DFT results

- ZrTaVO6 (P42nm): r2SCAN+U mean atoms-in-molecules (AIM) charge on Zr 2.71 e, mean atoms-in-molecules (AIM) charge on Ta 3.05 e, mean atoms-in-molecules (AIM) charge on V 2.01 e, mean atoms-in-molecules (AIM) charge on O -1.30 e
- AgMgIrCl6 (P-31c): r²SCAN mean atoms-in-molecules (AIM) charge on Ag 0.67 e, mean atoms-in-molecules (AIM) charge on Mg 1.73 e, mean atoms-in-molecules (AIM) charge on Ir 1.05 e, mean atoms-in-molecules (AIM) charge on Cl -0.58 e
- hexagonal CoHfIn (P6̄2m): r²SCAN mean atoms-in-molecules (AIM) charge on Hf 1.43 e, mean atoms-in-molecules (AIM) charge on Co -1.11 e, mean atoms-in-molecules (AIM) charge on In -0.32 e
- tetragonal La₂PdPt₃Sn₄ (P4̄m2): r²SCAN mean atoms-in-molecules (AIM) charge on La 1.64 e, mean atoms-in-molecules (AIM) charge on Pd -0.74 e, mean atoms-in-molecules (AIM) charge on Pt -1.42 e, mean atoms-in-molecules (AIM) charge on Sn 0.43 e
- Y4RhAg3 (P4/mmm): r²SCAN mean atoms-in-molecules (AIM) charge on Y 1.60 e, mean atoms-in-molecules (AIM) charge on Rh -1.87 e, mean atoms-in-molecules (AIM) charge on Ag -1.51 e
- RhPt12Cu3 (P4/mmm): r²SCAN mean atoms-in-molecules (AIM) charge on Rh 0.33 e, mean atoms-in-molecules (AIM) charge on Pt -0.15 e, mean atoms-in-molecules (AIM) charge on Cu 0.50 e
- orthorhombic IO₂SbSr (Cmcm): r²SCAN mean atoms-in-molecules (AIM) charge on Sr 1.62 e, mean atoms-in-molecules (AIM) charge on Sb 1.86 e, mean atoms-in-molecules (AIM) charge on O -1.36 e, mean atoms-in-molecules (AIM) charge on I -0.76 e
- orthorhombic Cu₄Ge₄Sc₂Zr (Immm): r²SCAN mean atoms-in-molecules (AIM) charge on Sc 1.56 e, mean atoms-in-molecules (AIM) charge on Zr 1.55 e, mean atoms-in-molecules (AIM) charge on Cu -0.25 e, mean atoms-in-molecules (AIM) charge on Ge -0.91 e
- hexagonal N₂PtTi₃ (P6₃/mmc): r²SCAN mean atoms-in-molecules (AIM) charge on Pt -1.34 e, mean atoms-in-molecules (AIM) charge on Ti 1.68 e, mean atoms-in-molecules (AIM) charge on N -1.85 e
- trigonal CaO₆SbTa (P3̄1c): r²SCAN mean atoms-in-molecules (AIM) charge on Ca 1.69 e, mean atoms-in-molecules (AIM) charge on Ta 3.02 e, mean atoms-in-molecules (AIM) charge on Sb 3.07 e, mean atoms-in-molecules (AIM) charge on O -1.30 e
- orthorhombic Ge₅Sr₃ (Fdd2): r²SCAN mean atoms-in-molecules (AIM) charge on Sr 1.38 e, mean atoms-in-molecules (AIM) charge on Ge -0.83 e
- K2TlGaO4 (I-4): r²SCAN mean atoms-in-molecules (AIM) charge on K 0.84 e, mean atoms-in-molecules (AIM) charge on Tl 1.44 e, mean atoms-in-molecules (AIM) charge on Ga 1.87 e, mean atoms-in-molecules (AIM) charge on O -1.25 e
- monoclinic GeLiS₃Sc (P2₁/m): r2SCAN+rVV10 mean atoms-in-molecules (AIM) charge on Li 0.90 e, mean atoms-in-molecules (AIM) charge on Sc 1.84 e, mean atoms-in-molecules (AIM) charge on Ge 0.84 e, mean atoms-in-molecules (AIM) charge on S -1.20 e
- tetragonal F₆Fe₂Li (P4₂/mnm): r2SCAN+U mean atoms-in-molecules (AIM) charge on Li 0.92 e, mean atoms-in-molecules (AIM) charge on Fe 1.91 e, mean atoms-in-molecules (AIM) charge on F -0.79 e
- hexagonal BaH₉Os (P6₃/mmc): r²SCAN mean atoms-in-molecules (AIM) charge on Ba 1.42 e, mean atoms-in-molecules (AIM) charge on Os 0.75 e, mean atoms-in-molecules (AIM) charge on H -0.24 e
- Ca2MgUS6 (P21/c): r²SCAN mean atoms-in-molecules (AIM) charge on Ca 1.55 e, mean atoms-in-molecules (AIM) charge on Mg 1.70 e, mean atoms-in-molecules (AIM) charge on U 2.19 e, mean atoms-in-molecules (AIM) charge on S -1.17 e